According to HSE, a pair made of manganese at the gallium position and scandium at the gallium position in gallium(III) nitride (charge -1, spin 5/2, about Cs symmetry, nucleus: Ga with 4 N at 1.90 to 1.96 Å, 3.19 Å from the atom with the most spin, mean of 2 alike) has a quadrupole coupling eQVzz/h of ⁶⁹Ga of -13.0 MHz, a field-gradient asymmetry η of 0.21, a net spin on the atom (in its Voronoi cell) of 0.010 electrons, a net s spin on the atom (in its PAW sphere) of 0.002 electrons, a net p spin on the atom (in its PAW sphere) of 0.003 electrons and a net d spin on the atom (in its PAW sphere) of 0.003 electrons. At the transition-state theory with Eckart tunneling on r2SCAN-D4//ωB97X-D3(BJ) level, the gas-phase abstraction Sn(CH3)4 + OH → Sn(CH2)(CH3)3 + H2O shows a log10 of the rate constant in cm³ molecule⁻¹ s⁻¹ (100 °C, high-pressure limit) of -9.3, a log10 of the rate constant in cm³ molecule⁻¹ s⁻¹ (200 °C, high-pressure limit) of -9.4, a log10 of the rate constant in cm³ molecule⁻¹ s⁻¹ (300 °C, high-pressure limit) of -9.7 and a log10 of the rate constant in cm³ molecule⁻¹ s⁻¹ (400 °C, high-pressure limit) of -9.9. At the RPBE ΔSCF on r2SCAN+rVV10 geometries level, a surface Ni atom (bonded to 4 Si, and to 2 C of the adsorbate; 0.1 Å above the adsorbate-free surface's top heavy atom) beside intact adsorbed Ru(EtCp)2 on clean NiSi(010) slab (Miller indices referred to the Pnma cell with b shortest) (areal coverage of 0.44 per square nanometer) (remark: its lab check passed, but had no case like this; the thin slab distorts; the surface is metastable, as it has a lower form; partly dissociated, with a bond stretched by over 18%) shows a core-level Ni 2p3/2 binding-energy shift (relative to the substrate's own line) of -0.73 eV. According to LAK on r2SCAN geometries, an O atom (bonded to 1 In, 1 Ga and 1 Zn; 2.50 Å from the defect) at an O vacancy (charge +2; the missing O was bonded to 1 In, 1 Ga and 1 Zn; nearest metals In at 2.1 Å, Ga at 2.4 Å, Zn at 2.7 Å, Ga at 3.6 Å and Ga at 3.7 Å) in melt-quenched amorphous InGaZnO₄ (quench rate 3 K/ps) (remark: such values missed their lab check; a learned potential made the glass; includes a lasting rearrangement of the glass) has a quadrupole coupling C_Q of ¹⁷O of 4.67 MHz. According to HSE, antimony at the hafnium position in tetragonal hafnium orthosilicate [I4₁/amd] (total spin moment of 1 μB in the -4 charge state and 0 μB in the -5 charge state) (remark: one charge is never the lowest (negative U); it has rearranged away from the named sites; an unsure charge correction; such values missed their lab check) has a relaxation energy (charge -4, from the geometry of charge -5) of 1.28 eV, a Huang Rhys factor (charge -4, from the geometry of charge -5) of 36, an effective phonon energy (charge -4, along the -4/-5 configuration coordinate) of 30 meV, a relaxation energy (charge -5, from the geometry of charge -4) of 1.23 eV, a Huang Rhys factor (charge -5, from the geometry of charge -4) of 35 and an effective phonon energy (charge -5, along the -4/-5 configuration coordinate) of 29 meV. At the binary-encounter-Bethe (BEB) theory on Hartree-Fock orbitals with an ωB97M-V threshold level, gaseous Si(NMe2)(OMe)3 (name: (dimethylamino)trimethoxysilane) (remark: this method missed its lab check) shows a peak total electron-impact ionization cross section of 22.5 Å². According to rev-vdW-DF2, the reaction AlH3(N(CH3)3)* → AlH2(N(CH3)3)* + H* on Al/Cu-terminated η2-CuAl(001) (axes b < c < a) (remark: this method puts whole depositions too far uphill) has a reaction energy (each species adsorbed separately) of 0.26 eV. According to rev-vdW-DF2, Al(N(CH3)2)Cp adsorbed on Al/Ru-terminated RuAl(110) (remark: an adsorbate's ring lies on the surface, and has nearly left its metal; some starts fell apart, so it may be short-lived) has a net Bader charge on the adsorbate of 0.03 e, a work function change on adsorption (one adsorbate per 1.01 nm²) of -1.00 eV and a highest harmonic wavenumber of the adsorbate of 3087 cm-1. At the r2SCAN on HSE06 geometries level, a pair made of zirconium at the hafnium position and an oxygen vacancy in ferroelectric orthorhombic hafnium dioxide (charge +1, spin 1/2, on the O site with 3 Hf at a mean 2.10 Å, about C1 symmetry, nucleus: Hf with 6 O at 2.01 to 2.22 Å, 3.92 Å from the atom with the most spin) (remark: the electron may be partly the host's own) shows a net spin on the atom (in its Voronoi cell) of 0.136 electrons. At the HSE level, interstitial Li near the interface of amorphous SiO2 on amorphous InGaZnO4 (0.7 Å into the amorphous SiO2 from interface 2, bonded to 3 O at charge +1) (remark: one site in one model; shallow levels aren't counted) shows a stable charge across the gap of amorphous InGaZnO4 of 1 e. At the r2SCAN on r2SCAN+rVV10 geometries level, an F atom (in F4H3N2W; bonded to W) of the adsorbed product of the step O-WF5* + N2H4 → O-WF4(NHNH2)* + HF (earlier: WF6 binds at O-H and loses F as HF) on α-cristobalite SiO₂(101) slab with single (Q3) silanols at a coverage of 4.9 nm⁻² (areal coverage of 0.61 per square nanometer) (remark: the product may have lower forms; less sure, as electrons probably drifted into a level that the hole pulls down) shows a Bader charge of F (with the core hole, counting its charge) of 0.05 e and an adsorbate's gain of Bader electrons with the core hole (which overstates the charge transfer) of 0.22. At the LC-ωPBE-D3(BJ)/SMD//B3LYP-D4 level, the aqueous cleavage of the Si-H bond of SiH(NH2)2-H (a cluster model of hydrogen-rich nitride or polysilazane) by water (+3 explicit H2O, pure H2O, associative) (remark: this method missed its lab check; the change with temperature is unreliable; another path, with a much lower barrier, may be taken instead) shows a log10 of the Eyring rate per bond in s⁻¹ (80 °C, in pure water) of 1.8 and a log10 of the Eyring rate per bond in s⁻¹ (160 °C, in pure water) of 2.4.